Simulation summary

According to HSE06, cubic Li2CdPb in Fm-3m (r2SCAN structure) has a mean Fermi velocity of 12.0 ×10⁵ m/s.

At the ωB97X-D3(BJ) level, gaseous BClBr⁻ (singlet, anion of: bromochloroboron) shows a harmonic wavenumber (mode 1 of 3 in ascending order) of 194 cm-1, a harmonic wavenumber (mode 2 of 3 in ascending order) of 408 cm-1 and a harmonic wavenumber (mode 3 of 3 in ascending order) of 568 cm-1.

At the r2SCAN+rVV10 level, Si-doped m-HfO2 (P21/c), 6.25 cat% Si (clamped to the polar phase's (111) plane at -2% biaxial strain, in its own lowest orientation, one quasi-random Hf30Si2O64 cell) (remark: the monoclinic phase is strongly distorted) shows a density of 9.863 g/cm³ and an effective polar phonon frequency of 311 cm-1.

According to HSE06 on r2SCAN geometries, a Ga atom (bonded to 4 O; 3.60 Å from the defect) at interstitial H (charge -1; as H on metal; nearest metals Zn at 1.6 Å, Zn at 1.7 Å, In at 3.3 Å, Zn at 3.4 Å and Zn at 3.4 Å) in reduced-density amorphous InGaZnO4 (ρ = 5.24 g cm⁻³) (remark: such values missed their lab check; a learned potential made the glass; usually not the lowest form at this charge) has a quadrupole coupling C_Q of ⁷¹Ga of 20.8 MHz.

According to scalar-relativistic ωB97M-V, a single gas-phase pair of neutral Ar and Te atoms (lowest electronic state found, head-on collision, by centre-of-mass energy) (remark: not checked against measurements) has a distance of closest approach (at 1000 eV) of 0.598 Å and a distance of closest approach (at 3000 eV) of 0.4031 Å.

At the DD-PBE0 on HSE06 geometries level, As on Si's site next to N on O's site in alpha-quartz SiO2 in P3221 (charge +1, spin 1/2, about C1 symmetry, nucleus: O with 1 Si at 1.67 Å and 1 As at 1.68 Å, 2.75 Å from the atom with the most spin) shows an isotropic ¹⁷O hyperfine coupling a of -10.3 MHz, an axial ¹⁷O hyperfine coupling b (A∥ = a + 2b) of -4.30 MHz, a quadrupole coupling eQVzz/h of ¹⁷O of -9.00 MHz and a net spin on the atom (in its Voronoi cell) of 0.020 electrons.

According to r2SCAN+rVV10//rev-vdW-DF2, the reaction Ru(cymene)(chd)* → Ru(cyclo[CH2CHCHCHCHCH])(cymene)* + H* on Ru(10-15) (chd: 1,3-cyclohexadiene, cymene: p-cymene) (remark: the same calculation in rev-vdW-DF2 missed its lab check) has an activation barrier from the adsorbed reactant of 0.05 eV and an energy of the transition state relative to the gas-phase reactant of -6.35 eV.

At the r2SCAN on HSE06 geometries level, the Ti-H pair (Ti_Si–H_i) in β-Si3N4 (charge -2, spin 1/2, about Cs symmetry, nucleus: N with 2 Si at 1.67 Å and 1 Ti at 1.93 Å, 1.93 Å from the atom with the most spin) shows a quadrupole coupling eQVzz/h of ¹⁴N of 1.49 MHz and a net spin on the atom (in its Voronoi cell) of -0.003 electrons.

According to ωB97M-V//ωB97X-D3(BJ), the gas-phase abstraction Ru(EtCp)(dmpd) + OH → Ru(cyclo[C(CHCH3)CHCHCHCH])(dmpd) + H2O (dmpd: 2,4-dimethylpentadienyl) (remark: this method missed its lab check on transition metals' reaction enthalpies) has a reaction enthalpy at 298 K of -110.6 kJ/mol, a Gibbs energy of reaction at 100 °C and 1 bar of -119.1 kJ/mol, a Gibbs energy of reaction at 200 °C and 1 bar of -121.3 kJ/mol, a Gibbs energy of reaction at 300 °C and 1 bar of -123.5 kJ/mol and a Gibbs energy of reaction at 400 °C and 1 bar of -125.7 kJ/mol.

According to r2SCAN+rVV10, the etch step CF3I(g) → CF3 (on 1 O and 1 Ti) + I (on 1 Ti) (CF3I breaking its C-I bond) on SrTiO3(001) (tetragonal phase, TiO2 termination, no adsorbates) (1.21 nm² cell) (remark: not checked against measurements) has an activation barrier (from the adsorbed state) of 1.98 eV, a transition-state energy (relative to the separated reactants) of 1.39 eV, a reverse barrier of 4.02 eV and an overall barrier (largest rise from any state to a later one) of 1.98 eV.

At the DD-r2SCAN level, a Se atom occupying an O lattice site (SeO) in α-Al2O3 (net spin 1 μB at charge +1 and 0 μB at charge 0) (remark: one charge is never the lowest (negative U); such values missed their lab check) shows an emission width at 0 K (electron capture at charge +1) of 0.74 eV and an emission width at 0 K (hole capture at charge 0) of 0.71 eV.

According to PBEsol on r2SCAN+rVV10 geometries, rutile TiO2 with 1 Ca for Ti and 1 O vacancy in 8 formula units (lowest arrangement found, stress-free, space group Cm, the ideal rutile cell's axes a ≤ b) (remark: not checked against measurements) has a mean Born effective charge of Ti along a of 5.19 e, a mean Born effective charge of Ti along b of 5.19 e, a mean Born effective charge of Ti along c of 5.98 e, a mean Born effective charge of Ca along a of 2.61 e, a mean Born effective charge of Ca along b of 2.61 e and a mean Born effective charge of Ca along c of 2.89 e.

According to HSE06 + Boltzmann transport with a constant mean free path, orthorhombic Lu3Os in Pnma (r2SCAN structure, axes c < a < b) (remark: the same calculation in r2SCAN missed its lab check) has an apparent carrier density from the size of the mean Hall coefficient at 295 K of 0.699 ×10²² cm⁻³ and a Hall mobility at 295 K per nm of mean free path of 2.50 cm²/(V s).

According to ωB97X-D3(BJ), gaseous MnBr2⁺ (quintet, cation of: manganese dibromide) has a zero-point energy of 0.039 eV.

At the r2SCAN on HSE06 geometries level, the vacancy-vacancy pair (VO–VSn) in tetragonal rutile SnO2 (charge -1, spin 1/2, about C1 symmetry, nucleus: Sn with 6 O at 1.97 to 2.10 Å, 5.04 Å from the atom with the most spin) shows a net spin on the atom (in its Voronoi cell) of 0.000 electrons.

According to rev-vdW-DF2, SiClN(C(CH3)(NCH(CH3)2))(CH(CH3)2) adsorbed on the mixed Co/Si termination of CoSi(100) has a shortest bond from adsorbate N to surface Si of 1.96 Å, a shortest bond from adsorbate H to surface Co of 1.81 Å, a shortest bond from adsorbate Si to surface Co of 2.22 Å, a shortest bond from adsorbate Si to surface Si of 2.57 Å, a shortest bond from adsorbate Cl to surface Co of 2.56 Å and a longest C-C bond length within the adsorbate of 1.53 Å.

According to CCSD(T)//PBE0-D3(BJ), the gas-phase reaction LaCp2(OSiMe3) → LaCp2 + OSiMe3 (remark: not checked against measurements; a large T1 diagnostic) has a bond dissociation enthalpy at 298 K of 554.6 kJ/mol.

At the r2SCAN+rVV10 level, tetragonal (P4mm) BaTiO3(001) sandwiched between SrO-terminated SrRuO3(001) electrodes under short-circuit conditions (17 cation planes thick, ending in TiO2, cubic perovskite SrRuO3 strained to fit the film, abrupt single-domain model, with Zr in place of all the outermost cations at its top interface, polarized toward the top interface, planes counted from the interface that the polarization points away from) (remark: not checked against measurements) shows a mean cation Bader charge in cation plane 7 of 2.30 e, a mean cation Bader charge in cation plane 8 of 1.56 e, a mean cation Bader charge in cation plane 9 of 2.30 e, a mean cation Bader charge in cation plane 10 of 1.56 e, a mean cation Bader charge in cation plane 11 of 2.30 e and a mean cation Bader charge in cation plane 12 of 1.56 e.

At the rev-vdW-DF2 level, SiHI2* → SiI2* + H* on the Si-terminated tetragonal MoSi2(112) surface (remark: this method missed its lab check) shows an activation barrier from the adsorbed reactant of 0.51 eV.

At the PBEsol (partly with r2SCAN force constants) + T-matrix and Boltzmann transport level, a substitutional As impurity (AsC) in diamond (C) (charge +1, no free-carrier scattering, 1e20 defects/cm³) (remark: the same calculation in r2SCAN missed its lab check on dopants that give free carriers; from a small supercell, whose images affect the defect strongly) shows a mean phonon-defect scattering rate from the mass change alone (4 THz) of 1.8 ns⁻¹, a mean phonon-defect scattering rate from the mass change alone (6 THz) of 16 ns⁻¹, a mean phonon-defect scattering rate from the mass change alone (8 THz) of 180 ns⁻¹, a mean phonon-defect scattering rate from the mass change alone (12 THz) of 190 ns⁻¹, a mean phonon-defect scattering rate from the mass change alone (16 THz) of 70 ns⁻¹ and a mean phonon-defect scattering rate from the mass change alone (24 THz) of 78 ns⁻¹.

According to harmonic transition-state theory on optB88-vdW//rev-vdW-DF2, PF2(ads) → PF(ads) + F(ads) on RhAl(110) with mixed Al/Rh termination (remark: the same calculation in rev-vdW-DF2 missed its lab check on barriers; the saddle has no imaginary mode on a rigid slab) has a log10 of the forward rate constant in s⁻¹ (200 °C) of 10.6, a log10 of the forward rate constant in s⁻¹ (300 °C) of 11.0, a log10 of the forward rate constant in s⁻¹ (400 °C) of 11.3 and a log10 of the backward rate constant in s⁻¹ (300 °C, per site at unit coverages) of 8.7.

According to r2SCAN+rVV10, Ga-substituted wurtzite Al0.67Sc0.33N (8.33% cation-site substitution) (stress-free, one quasi-random Al28Sc16Ga4N48 cell, single domain) (remark: not checked against measurements) has a piezoelectric constant e33 of 2.46 C/m², a piezoelectric constant e31 of -0.73 C/m², a piezoelectric constant e15 of -0.25 C/m² and a piezoelectric constant e31,f of a clamped film of -2.28 C/m².

According to r2SCAN, an As dangling bond (backed by one As, one Ga and one In) near the interface of Al2O3 on As-terminated In0.5Ga0.5As(001) (1.3 Å into the In0.5Ga0.5As from interface 1, the upper As-terminated (001) face of In0.5Ga0.5As against Al2O3, total charge 0, reaction: As• + H2 → As-H + H) (remark: one path at one site in one model; the released atom ends up bonded, not free; the reactants have a lower arrangement; the products have a lower arrangement; only H's modes are counted; not checked against measurements) has a zero-point correction to the forward barrier (with hydrogen) of -0.163 eV, a zero-point correction to the forward barrier (with deuterium) of -0.116 eV, a zero-point correction to the reverse barrier (with hydrogen) of -0.149 eV, a zero-point correction to the reverse barrier (with deuterium) of -0.106 eV, a zero-point correction to the reaction energy (with hydrogen) of -0.014 eV and a zero-point correction to the reaction energy (with deuterium) of -0.010 eV.

According to RPBE//r2SCAN+rVV10, the reaction Hf(acac)2* + 2 F* → Hf vacancy + HfF2(acac)2(g) at a top Hf atom (originally bonded to 6 F) on amorphous-state HfF4 (1.39 nm² cell) (remark: not checked against measurements; a state may be metastable; one site of one small amorphous model) has a desorption energy of the etch product of -0.21 eV.

At the PBEsol on rescaled r2SCAN geometries level, a free-standing 0.61 nm thick (110) film of cubic NiAl in Pm-3m (3 atomic layers) (remark: not checked against measurements) shows an excess energy over the bulk crystal (0 K) of 0.437 eV/atom and an excess energy per nominal surface area (0 K) of 1.81 J/m².

According to r2SCAN + Boltzmann transport with a constant relaxation time, D022-TiGa3 in I4/mmm (r2SCAN structure) (remark: this method missed its lab check on Hall coefficients for a constant mean free path; a component's sign depends on the scattering that is assumed) has an ordinary weak-field Hall coefficient at 295 K (negative if electron-like) (field along a) of -0.595 ×10⁻¹⁰ m³/C, an ordinary weak-field Hall coefficient at 295 K (negative if electron-like) (field along c) of 1.06 ×10⁻¹⁰ m³/C and an ordinary weak-field Hall coefficient at 295 K (negative if electron-like) (averaged over directions) of -0.043 ×10⁻¹⁰ m³/C.

At the RPBE-D3//r2SCAN+rVV10 level, Cl2 on chlorinated monoclinic HfO2(-111) with 2.3 terminal and 6.9 bridging Cl per nm² (coverage 0.76 per nm², intact) (remark: not checked against measurements) shows an adsorption energy (negative if bound) of -0.24 eV.

According to PBEsol, the solute Al on the (111) surface of cubic Cu in Fm-3m (unreconstructed, with the B step (close-packed, with a triangular microfacet), on the vicinal (332) surface with terraces 11.7 Å wide, one Al per 7.6 Å of step) (remark: not checked against measurements; sensitive to the k-mesh; the binding is too near zero to tell its sign) has a binding energy to the step (from its best terrace site to its best step site, positive if it gathers at steps) of -0.05 eV, a change in the step energy per length (on moving the Al from the terrace to the step) of 6 meV/Å, a log10 of the ratio of its best step site's occupancy to its best terrace site's (dilute Boltzmann estimate at 25 °C) of -0.8, a log10 of the ratio of its best step site's occupancy to its best terrace site's (dilute Boltzmann estimate at 200 °C) of -0.5 and a log10 of the ratio of its best step site's occupancy to its best terrace site's (dilute Boltzmann estimate at 400 °C) of -0.4.

According to HSE06-D3//r2SCAN+rVV10, CoCp(CO)2 adsorbed on Si(100)-(2×1), with one F on each dimer atom (coverage 0.85 per nm², reacted: 1 of its O on 1 Si, 1 of its C on 1 Si, inserted into a surface bond, and in the surface 1 Si-Si bond opened) (remark: not checked against measurements; other products may be lower) has a reactive adsorption energy from the gas (negative if exothermic) of -0.48 eV.

At the RPBE on rescaled r2SCAN geometries level, O trapped at a vacancy of C in WC in P-6m2 (remark: not checked against measurements) shows a log10 of the vacancies per host atom needed to trap half of the O (100 °C) of -84.9, a log10 of the vacancies per host atom needed to trap half of the O (400 °C) of -47.4 and a log10 of the vacancies per host atom needed to trap half of the O (800 °C) of -30.0.

At the ωB97M-V//ωB97X-D3(BJ) level, the electron-attachment-induced fragmentation of vapor-phase IrOF3 into IrF3⁻ and neutral O (remark: not checked against measurements; unsure, as CCSD(T) disagrees; a ground state's spin is unsure) shows a thermochemical threshold energy at 0 K of 0.75 eV.

According to transition-state theory on optB88-vdW//r2SCAN+rVV10, tetrakis(dimethylamido)hafnium adsorbed on a full inhibitor layer of ethanol (bound by EtOH + OH* → C2H5O* + H2O; 4.1 per nm²), less one molecule per cell, on a-TiO2 (4.1 OH/nm²) (1.46 nm² cell, gas at 10 Pa) (remark: not checked against measurements; one patch of a glass that a learned potential made; with estimated vibrations) has a log10 of the equilibrium fractional coverage by the intact molecule, ignoring reactions (250 °C) of -1.7.